Calculated properties

Task: estimate the ωB97X-D3(BJ) result for the gas-phase conversion of TaCl5 to Ta(NH2NH)Cl4 via protonolysis by N2H4 with release of HCl.
Answer: Ta-Cl distance (reacting bond in the first reactant) 2.27 Å, Ta-Cl Mayer bond order (reacting bond in the first reactant) 1.22, Hirshfeld charge on the Ta in the first reactant 0.61 e, H-N distance (reacting bond in the second reactant) 1.02 Å and H-N Mayer bond order (reacting bond in the second reactant) 0.99

Task: estimate the transition-state theory on HSE06-D3(BJ)//r2SCAN+rVV10 result for the reaction SiCl2(g) + H* → SiHCl2* (insertion in a surface bond) at a surface Si atom on Si(001)-(2×1)-H surface, one Ge atom located just below the surface reaction site (2.36 nm² cell) (remark: not checked against measurements).
Answer: log10 of the rate of crossing the barrier in s⁻¹ (from the gas at 1 Torr, per free site, 400 °C) 2.2, log10 of the rate of crossing the barrier in s⁻¹ (from the gas at 1 Torr, per free site, 600 °C) 2.1, log10 of the rate of crossing the barrier in s⁻¹ (from the gas at 1 Torr, per free site, 800 °C) 2.0, log10 of the rate of crossing the barrier in s⁻¹ (from the gas at 1 Torr, per free site, 1000 °C) 2.0, log10 of the rate constant of crossing the barrier in s⁻¹ (from the adsorbed state, 400 °C) 6.7 and log10 of the rate constant of crossing the barrier in s⁻¹ (from the adsorbed state, 600 °C) 8.0

Q: What does RPBE//rev-vdW-DF2 give for CH3 overlayer on Rh(111) (1.01 nm² cell)?
A: The mean adsorption energy per adsorbate (negative if bound) (1.0 per nm²) is -1.41 eV, the mean adsorption energy per adsorbate (negative if bound) (3.0 per nm²) is -1.37 eV, the mean adsorption energy per adsorbate (negative if bound) (6.0 per nm²) is -1.38 eV, the mean adsorption energy per adsorbate (negative if bound) (7.0 per nm²) is -1.35 eV, the mean adsorption energy per adsorbate (negative if bound) (7.9 per nm²) is -1.31 eV and the mean adsorption energy per adsorbate (negative if bound) (8.9 per nm²) is -1.21 eV.

Task: estimate the transition-state theory on r2SCAN+rVV10 result for the reaction SiHCl3(g) → SiHCl2* + Cl* (dissociative adsorption) at the two atoms of one dimer (bare Si and bare Si) on Si(001)-(2×1):H with one As atom immediately below the reaction site, which is itself not part of the H coverage (2.36 nm² cell) (remark: this method missed its lab check on barriers).
Answer: log10 of the rate constant of crossing the barrier in s⁻¹ (from the adsorbed state, 800 °C) 10.2 and log10 of the rate constant of crossing the barrier in s⁻¹ (from the adsorbed state, 1000 °C) 10.4

Task: estimate the PBEsol on rescaled r2SCAN geometries result for a substrate-free layer, 0.77 nm thick, parallel to the (100) plane of Ir (space group Fm-3m, No. 225) (4 atomic layers, with 6.7 H atoms/nm² adsorbed in an ordered layer on the top face, 300 K, current along [001]) (remark: not checked against measurements).
Answer: ballistic conductance per width (Fermi level shifted by -0.2 eV) 18.8 G₀/nm, ballistic conductance per width (Fermi level shifted by -0.1 eV) 19.0 G₀/nm, ballistic conductance per width (Fermi level shifted by +0.1 eV) 16.3 G₀/nm and ballistic conductance per width (Fermi level shifted by +0.2 eV) 15.8 G₀/nm

Task: estimate the HSE06 ΔSCF on r2SCAN geometries result for a random atom in amorphous InGaZnO4 (a-InGaZnO4) (defect-free) (remark: not checked against measurements; a learned potential made the glass).
Answer: core-level O 1s binding-energy shift (relative to its element's mean in the defect-free film, mean over the 7 sites where it's bonded to 1 In, 1 Ga and 2 Zn) 0.02 eV, core-level Zn 2p binding-energy shift (relative to its element's mean in the defect-free film, mean over 16 sites) -0.09 eV, core-level Zn 2p binding-energy shift (relative to its element's mean in the defect-free film, lowest of 16 sites) -0.53 eV, core-level Zn 2p binding-energy shift (relative to its element's mean in the defect-free film, highest of 16 sites) 0.63 eV, scatter (1σ) of the core-level Zn 2p binding-energy shift (over 16 sites) 0.33 eV and core-level Zn 2p binding-energy shift (relative to its element's mean in the defect-free film, mean over the 10 sites where it's bonded to 4 O) -0.08 eV

Q: What does PBE0-D3(BJ) give for gaseous Ge(acnac)2 (acnac: 4-methylamino-3-penten-2-onato)?
A: The Ge-N distance (centre to ligand) is 2.217 Å, the Ge-O distance (centre to ligand) is 1.931 Å, the intrinsic atomic orbital charge on the central Ge is 0.70 e and the Bader charge on the central Ge is 1.32 e.

Task: estimate the B2GP-PLYP-D3(BJ)//ωB97X-D3(BJ) result for gaseous NiHI (name: hydridoiodonickel) (remark: not checked against measurements).
Answer: vertical ionization energy 9.45 eV, adiabatic ionization energy (the cation is rearranged) 7.54 eV and adiabatic electron affinity 3.19 eV

Task: estimate the r2SCAN+SOC + Boltzmann transport with a constant mean free path result for YPd2Ga (space group Pnma, No. 62) (r2SCAN structure, axes c < b < a) (remark: the same calculation in r2SCAN missed its lab check).
Answer: apparent carrier density from the size of the mean Hall coefficient at 295 K 2.02 ×10²² cm⁻³ and Hall mobility at 295 K per nm of mean free path 1.83 cm²/(V s)

Task: estimate the hybrid DFT (HSE06) result for the arsenic–vacancy complex (As_Si–V_Si) in quartz (SiO2) (space group P3221, No. 154) (charge 0, spin 1/2, about C1 symmetry, nucleus: O with 1 O at 1.33 Å and 1 Si at 1.69 Å, part of the defect, 1.33 Å from the atom with the most spin).
Answer: principal ¹⁷O hyperfine value (smallest in size) 21.8 MHz, principal ¹⁷O hyperfine value (middle in size) 25.9 MHz, principal ¹⁷O hyperfine value (largest in size) -124 MHz and core-polarization part of the isotropic ¹⁷O hyperfine coupling 38.0 MHz

Task: estimate the rev-vdW-DF2//r2SCAN+rVV10 result for the reaction O-H* + MoO2Cl2 → O-MoO2Cl* + HCl at a full inhibitor layer of butanethiol (bound by BuSH + OH* → C4H9S* + H2O; 3.3 per nm²), less one molecule per cell, on amorphous HfO2 with 6.7 OH/nm² (1.19 nm² cell) (remark: not checked against measurements; one patch of a glass that a learned potential made).
Answer: transition-state energy (relative to the separated reactants) -0.46 eV, activation barrier (from the adsorbed state) 0.53 eV, shift of the transition-state energy by the inhibitor (inhibited less uninhibited surface, each at its best site) 0.34 eV, reaction energy (from the separated reactants to the adsorbed products) -0.75 eV and reaction energy (from the separated reactants to the separated products) -0.37 eV

Task: estimate the r2SCAN+rVV10 result for the reaction Zn(CH3)* + F* + CH4(g) → Zn(CH3)2* + HF(g) at a top Zn atom (originally bonded to 5 F) on ZnF2 (110) (1.65 nm² cell) (remark: not checked against measurements; a state may be metastable).
Answer: reaction energy of the ligand's uptake 2.95 eV

Task: estimate the LAK on r2SCAN geometries result for an O atom (neighbours Ga at 1.93 Å (which has 5 O), Ga at 1.93 Å (5 O), In at 2.09 Å (5 O); 3.69 Å from the defect) at an O vacancy (charge +1; the missing O was bonded to 1 In, 1 Ga and 1 Zn; nearest metals In at 2.3 Å, Zn at 2.3 Å, Ga at 2.6 Å, Zn at 3.2 Å and Ga at 3.6 Å) in amorphous In-Ga-Zn oxide (In:Ga:Zn = 1:3:2) (remark: not checked against measurements; a learned potential made the glass; it may ionize in a larger cell; this form is never the stable one in HSE06).
Answer: isotropic ¹⁷O hyperfine coupling -50.9 MHz, principal ¹⁷O hyperfine value (smallest in size) -38.9 MHz, principal ¹⁷O hyperfine value (middle in size) -39.5 MHz and principal ¹⁷O hyperfine value (largest in size) -74.3 MHz

Task: estimate the PBE0-D3(BJ) result for the gas-phase reaction Co(acac)(C4H6) → Co(acac) + butadiene (C4H6: butadiene, acac: acetylacetonato) (remark: a ground state's spin is unsure).
Answer: shortest Co-C distance to the leaving ligand in the reactant 2.070 Å, longest Co-C distance to the leaving ligand in the reactant 2.147 Å, total Wiberg-Mayer bond order to the leaving ligand 1.28, Bader charge on the leaving ligand in the reactant -0.34 e and electronic dissociation energy to unrelaxed fragments 292 kJ/mol

Task: estimate the DFT (PBEsol) result for an epitaxial Ti monolayer with the in-plane lattice constant of its Ta(110) substrate (remark: the added element's arrangement is assumed).
Answer: work function 4.09 eV

Task: estimate the r2SCAN+rVV10 result for the reaction Ru(EtCp)(dmpd) → C14H19Ru* + H* (by C-H scission; Ru(EtCp)(dmpd) = (2,4-dimethylpentadienyl)(ethylcyclopentadienyl)ruthenium) on bare Cu(111) (0.88 nm² cell) (remark: this method missed its lab check on barriers; crowded by its periodic images).
Answer: activation barrier (from the adsorbed state) 1.08 eV and transition-state energy (relative to the separated reactants) -0.08 eV

Q: What does transition-state theory on r2SCAN+rVV10 give for the reaction Cl* + H* → HCl(g) (recombinative desorption; both atoms leave one Ge atom) with both atoms from the first of two neighbouring top atoms that aren't dimerised (GeH-Cl and GeH-H) on otherwise H-covered Ge(001)-(2×1) with an in-plane strain of −3.0% (2.41 nm² cell) (remark: this method missed its lab check on barriers)?
A: The log10 of the rate constant of crossing the barrier in s⁻¹ (300 °C) is -1.9, the log10 of the rate constant of crossing the barrier in s⁻¹ (400 °C) is 0.4 and the log10 of the rate constant of crossing the barrier in s⁻¹ (500 °C) is 2.2.

Q: What does B2GP-PLYP-D3(BJ)//ωB97X-D3(BJ) give for the gas-phase ion-pair formation e⁻ + GeCl3(NEt2) → GeCl3⁻ + NEt2⁺ (rearranged) + e⁻ (remark: not checked against measurements)?
A: The thermochemical threshold energy at 0 K is 4.41 eV.

Task: estimate the rev-vdW-DF2 result for the elementary step cyclo[C(C(C)(CH2))CHCHC(CH2)CHCH]* + O* -> cyclo[C(C(C)(CH))CHCHC(CH2)CHCH]* + OH* on the Ru(0001) surface.
Answer: C-H distance in the transition state (breaking bond) 1.44 Å, H-O distance in the transition state (forming bond) 1.26 Å, magnitude of the transition state's imaginary frequency (rigid slab) 1607 cm-1, net Bader charge on the adsorbate in the transition state -1.74 e and zero-point correction to the forward barrier -0.16 eV

Task: estimate the DFT (r2SCAN) result for a tantalum interstitial (Ta_i) in 4H-SiC (net spin 1 μB at charge +2 and 0 μB at charge +1).
Answer: mass-weighted displacement ΔQ between the charge states (+2/+1) 1.21 amu^½ Å and largest displacement of an atom between the charge states (+2/+1) 0.08 Å

Task: estimate the HSE06 ΔSCF on r2SCAN+rVV10 geometries result for a surface Al atom (bonded to 3 O, and to Cl of the adsorbate; 0.3 Å above the adsorbate-free surface's top heavy atom) beside intact adsorbed BCl3 on Al2O3(0001) (α phase, clean surface) (coverage 0.73 per nm²) (remark: its lab check passed, but had no case like this; at best metastable, as a reacted form is lower; a bond of the surface opens).
Answer: core-level Al 2p3/2 binding-energy shift (relative to the substrate's own line) 0.35 eV

Task: estimate the DFT (r2SCAN) result for a Zn atom (neighbours O at 1.94, 2.02 and 2.02 Å; nearest metal Zn at 2.73 Å; 1.82 Å from the defect) at an O vacancy (charge +1; the missing O was bonded to 1 Ga and 2 Zn; nearest metals Zn at 1.7 Å, Zn at 1.8 Å, Ga at 2.5 Å, Zn at 2.7 Å and Zn at 2.8 Å) in amorphous Ga-Zn oxide (Ga:Zn = 1:5) (remark: not checked against measurements; a learned potential made the glass; the isotropic part lacks core polarization; this form is never the stable one in HSE06).
Answer: isotropic ⁶⁷Zn hyperfine coupling 199 MHz, principal ⁶⁷Zn hyperfine value (smallest in size) 187 MHz, principal ⁶⁷Zn hyperfine value (middle in size) 190 MHz and principal ⁶⁷Zn hyperfine value (largest in size) 220 MHz

Task: estimate the transition-state theory on HSE06-D3(BJ)//r2SCAN+rVV10 result for the etch step (*Si)GeI3 + HCl(g) → *SiH + GeI3Cl(g) (HCl breaking the last Ge-Si back bond) on H-terminated Si(111) with one H per top-layer Si atom (1.15 nm² cell) (remark: r2SCAN+rVV10 missed its lab check on barriers; a lower path may exist).
Answer: log10 of the rate of crossing the barrier in s⁻¹ (from the gas at 1 Torr, per free site, 25 °C) -36.2, log10 of the rate of crossing the barrier in s⁻¹ (from the gas at 1 Torr, per free site, 250 °C) -19.4, log10 of the rate of crossing the barrier in s⁻¹ (from the gas at 1 Torr, per free site, 600 °C) -10.3, log10 of the rate constant of crossing the barrier in s⁻¹ (from the adsorbed state, 25 °C) -31.5, log10 of the rate constant of crossing the barrier in s⁻¹ (from the adsorbed state, 250 °C) -12.9 and log10 of the rate constant of crossing the barrier in s⁻¹ (from the adsorbed state, 600 °C) -3.0

Q: What does hybrid DFT (HSE06) give for a silver interstitial (Ag_i) in h-BN (space group P63/mmc, No. 194) (with the pure elements as reservoirs) (remark: a lower state may be missing; not checked against measurements)?
A: The formation energy with Fermi level in mid gap is 4.06 eV, the most stable charge with Fermi level in mid gap is 1 e, the formation energy with Fermi level at valence band top (charge +1) is 1.30 eV, the formation energy with Fermi level at valence band top (charge 0) is 5.54 eV and the formation energy with Fermi level at valence band top (charge -1) is 9.87 eV.

Q: What does scalar-relativistic r2SCAN give for the isolated neutral F–Cs diatomic system (lowest electronic state found, spin-unrestricted)?
A: The net number of unpaired spins (0.5 Å apart) is 2, the net number of unpaired spins (0.6 Å apart) is 0.00, the net number of unpaired spins (0.7 Å apart) is 0.00, the net number of unpaired spins (0.8 Å apart) is 0.00, the net number of unpaired spins (0.9 Å apart) is 0.00 and the net number of unpaired spins (1 Å apart) is 0.00.

Q: What does transition-state theory on optB88-vdW//r2SCAN+rVV10 give for the reaction HfCp2Me2 → Hf(C5H5)2Me* + Me* (with one of the surface's OH pulled off it and onto the Hf in the product's settled form, so that the unit has no bond to the surface; HfCp2Me2 = bis(cyclopentadienyl)dimethylhafnium) on Cu2O(100) slab with 5.6 bridge-bonded OH per nm² (native Cu oxide model) (1.43 nm² cell, gas at 10 Pa) (remark: r2SCAN+rVV10 missed its lab check on sticking probabilities; a product has no bond to the surface, and might desorb; the product can fall back, so it assumes a further step that takes 1 s; with estimated vibrations)?
A: The log10 of the net rate per site in s⁻¹, ignoring competing reactions (150 °C) is -3.9, the log10 of the net rate per site in s⁻¹, ignoring competing reactions (250 °C) is -3.7, the log10 of the net rate per site in s⁻¹, ignoring competing reactions (350 °C) is -3.5 and the log10 of the net rate per site in s⁻¹, ignoring competing reactions (450 °C) is -3.5.

Q: What does harmonic transition-state theory on RPBE//rev-vdW-DF2 give for H–N bond cleavage (NH* → H* + N*) on Si-terminated C49-TiSi2(021) in the a < c < b axis setting?
A: The log10 of the forward rate constant in s⁻¹ (200 °C) is 0.3, the log10 of the forward rate constant in s⁻¹ (300 °C) is 2.6, the log10 of the forward rate constant in s⁻¹ (400 °C) is 4.2 and the log10 of the backward rate constant in s⁻¹ (300 °C, per site at unit coverages) is 1.5.

Task: estimate the DFT (PBEsol) result for the tetragonal P42/nmc phase of ZrO2 with 12.5% of its cations replaced by La, one adjacent cation plane after another along the c axis of the polar phase, and 3.12% of its O atoms removed for charge neutrality (stress-free, Zr28La4O62 cell) (remark: not checked against measurements; the tetragonal cell is distorted, and is tetragonal only on average).
Answer: shortest edge of the pseudocubic cell 5.139 Å, middle edge of the pseudocubic cell 5.179 Å and longest edge of the pseudocubic cell 5.191 Å

Q: What does optB88-vdW//rev-vdW-DF2 give for (CH3)3CN overlayer on Mo(111) (1.2 nm² cell) (remark: not checked against measurements; a forced packing, past saturation)?
A: The mean formation energy per adsorbate (5.0 per nm², against CH4(g), NH3(g) and H2(g)) is 2.66 eV.

Q: What does ωB97M-V//ωB97X-D3(BJ) give for the gas-phase dissociation SnMe3(dmae) → SnMe2(dmae) + CH3 (dmae: 2-dimethylaminoethoxo) (remark: not checked against measurements)?
A: The bond dissociation energy at 0 K is 2.82 eV.

Q: What does scalar-relativistic ωB97M-V give for the isolated neutral Be–Ne diatomic system (lowest electronic state found, head-on collision, by centre-of-mass energy) (remark: not checked against measurements)?
A: The distance of closest approach (at 1 eV) is 1.735 Å, the distance of closest approach (at 3 eV) is 1.270 Å, the distance of closest approach (at 10 eV) is 0.984 Å, the distance of closest approach (at 30 eV) is 0.777 Å, the distance of closest approach (at 100 eV) is 0.565 Å and the distance of closest approach (at 300 eV) is 0.3635 Å.

Q: What does transition-state theory on CCSD(T)//PBE0-D3(BJ) give for the gas-phase reaction SnMe(NMe2)3 → SnHMe(NMe2)2 + MeN=CH2 (remark: not checked against measurements)?
A: The log10 of the high-pressure rate constant in s⁻¹ (200 °C) is -13.6, the log10 of the high-pressure rate constant in s⁻¹ (300 °C) is -8.9 and the log10 of the high-pressure rate constant in s⁻¹ (400 °C) is -5.6.